At the PBEsol on r2SCAN geometries level, the recoil ejection of Hf from the surface of reconstructed bare monoclinic HfO$_{2}$(001) with O then replaced by 2 F at 0.9 per nm² (Hf given momentum along the outward surface normal, 5 Hf-O and 1 Hf-F bonds to the rest of the surface, Δz = 1.20 Å below the highest atom, 1.06 nm² cell, 0 K) (remark: not checked against measurements) shows an energy to remove a neutral Hf atom to infinity without relaxation of 25.07 eV.